Simulation summary

With DFT (r2SCAN), we obtain for AlTiNbO6 in P42nm a pressure coefficient of the band gap dE_g/dP of 1.3 meV/GPa, a calculated slope of E$_{g}$ versus the natural logarithm of volume of -0.29 eV, a calculated hydrostatic deformation potential of the lowest direct gap (dE/d ln V) of -0.29 eV and a bulk modulus B of 230 GPa.

With r2SCAN+rVV10, we obtain for 1T-HfS2 in P-3m1 a pressure coefficient of the band gap dE_g/dP of -145 meV/GPa, a calculated slope of E$_{g}$ versus the natural logarithm of volume of 4.27 eV, a calculated hydrostatic deformation potential of the lowest direct gap (dE/d ln V) of 2.00 eV and a bulk modulus B of 29.6 GPa. In the lab, it shows a bulk modulus of 31.9 GPa.

With r2SCAN+rVV10, we obtain for C11H16ClN5O2 in Cc a pressure coefficient of the band gap dE_g/dP of -96.2 meV/GPa, a calculated slope of E$_{g}$ versus the natural logarithm of volume of 1.29 eV, a calculated hydrostatic deformation potential of the lowest direct gap (dE/d ln V) of 1.09 eV and a bulk modulus B of 13.4 GPa.

Calculations on Co1 Cr1 Cu1 F6 in No. 163 with r2SCAN+U yield a pressure coefficient of the band gap dE_g/dP of -18.5 meV/GPa, a calculated slope of E$_{g}$ versus the natural logarithm of volume of 1.22 eV, a calculated hydrostatic deformation potential of the lowest direct gap (dE/d ln V) of 1.14 eV, a d ln M/d ln V of -0.05 and a bulk modulus B of 66.3 GPa.

Calculations on Cr1 O7 P2 Zn1 in No. 2 with r2SCAN+U yield a pressure coefficient of the band gap dE_g/dP of -14.4 meV/GPa, a calculated slope of E$_{g}$ versus the natural logarithm of volume of 1.60 eV, a calculated hydrostatic deformation potential of the lowest direct gap (dE/d ln V) of 1.95 eV, a d ln M/d ln V of 0.05 and a bulk modulus B of 111 GPa.

With r2SCAN+rVV10, we obtain for Ba2 Br1 Cu1 O2 in No. 166 a pressure coefficient of the band gap dE_g/dP of -6.4 meV/GPa, a calculated slope of E$_{g}$ versus the natural logarithm of volume of 0.31 eV, a calculated hydrostatic deformation potential of the lowest direct gap (dE/d ln V) of 0.31 eV and a bulk modulus B of 47.8 GPa.

Calculations on chalcopyrite BeSiN2 in I-42d with DFT (r2SCAN) yield a pressure coefficient of the band gap dE_g/dP of 1.0 meV/GPa, a calculated slope of E$_{g}$ versus the natural logarithm of volume of -0.25 eV, a calculated hydrostatic deformation potential of the lowest direct gap (dE/d ln V) of -0.25 eV and a bulk modulus B of 238 GPa.

Calculations on Ca1 Hf1 O6 Sc2 in No. 146 with DFT (r2SCAN) yield a pressure coefficient of the band gap dE_g/dP of 19.7 meV/GPa, a calculated slope of E$_{g}$ versus the natural logarithm of volume of -3.20 eV, a calculated hydrostatic deformation potential of the lowest direct gap (dE/d ln V) of -3.17 eV and a bulk modulus B of 162 GPa.

Calculations on C$_{24}$H$_{48}$N$_{2}$O$_{2}$ in No. 2 with r2SCAN+rVV10 yield a pressure coefficient of the band gap dE_g/dP of 103 meV/GPa, a calculated slope of E$_{g}$ versus the natural logarithm of volume of -1.21 eV, a calculated hydrostatic deformation potential of the lowest direct gap (dE/d ln V) of -1.54 eV and a bulk modulus B of 11.7 GPa.

Calculations on Bi1 Ca1 O6 Sb1 in No. 163 with DFT (r2SCAN) yield a pressure coefficient of the band gap dE_g/dP of 28.5 meV/GPa, a calculated slope of E$_{g}$ versus the natural logarithm of volume of -2.51 eV, a calculated hydrostatic deformation potential of the lowest direct gap (dE/d ln V) of -2.70 eV and a bulk modulus B of 87.9 GPa.

With r2SCAN+rVV10, we obtain for C6H11NO2 in P-1 a pressure coefficient of the band gap dE_g/dP of -15.4 meV/GPa, a calculated slope of E$_{g}$ versus the natural logarithm of volume of 0.22 eV, a calculated hydrostatic deformation potential of the lowest direct gap (dE/d ln V) of 0.60 eV and a bulk modulus B of 14.0 GPa.

With DFT (r2SCAN), we obtain for Sr2SnF8 in C2/m a pressure coefficient of the band gap dE_g/dP of 35.6 meV/GPa, a calculated slope of E$_{g}$ versus the natural logarithm of volume of -2.14 eV, a calculated hydrostatic deformation potential of the lowest direct gap (dE/d ln V) of -2.14 eV and a bulk modulus B of 59.9 GPa.

Calculations on Ge1 I2 La2 in No. 166 with r2SCAN+rVV10 yield a pressure coefficient of the band gap dE_g/dP of -51.8 meV/GPa, a calculated slope of E$_{g}$ versus the natural logarithm of volume of 1.19 eV, a calculated hydrostatic deformation potential of the lowest direct gap (dE/d ln V) of 1.30 eV and a bulk modulus B of 23.0 GPa.

Calculations on Ca1 Cu1 F4 in No. 140 with DFT (r2SCAN) yield a pressure coefficient of the band gap dE_g/dP of -1.1 meV/GPa, a calculated slope of E$_{g}$ versus the natural logarithm of volume of 0.10 eV, a calculated hydrostatic deformation potential of the lowest direct gap (dE/d ln V) of 0.03 eV, a d ln M/d ln V of 0.05 and a bulk modulus B of 86.8 GPa.

Calculations on F2 O4 Pb2 Se1 in No. 15 with DFT (r2SCAN) yield a pressure coefficient of the band gap dE_g/dP of -45.7 meV/GPa, a calculated slope of E$_{g}$ versus the natural logarithm of volume of 2.91 eV, a calculated hydrostatic deformation potential of the lowest direct gap (dE/d ln V) of 1.46 eV and a bulk modulus B of 63.8 GPa.

Calculations on Ba2 F6 O1 Rh1 in No. 9 with DFT (r2SCAN) yield a pressure coefficient of the band gap dE_g/dP of -4.7 meV/GPa, a calculated slope of E$_{g}$ versus the natural logarithm of volume of 0.30 eV, a calculated hydrostatic deformation potential of the lowest direct gap (dE/d ln V) of 0.36 eV, a d ln M/d ln V of 0.53 and a bulk modulus B of 64.5 GPa.